Calculations on NbPd2 (Immm, No. 71) with optB88-vdW yield an average volume per atom of 16 Å³ per atom.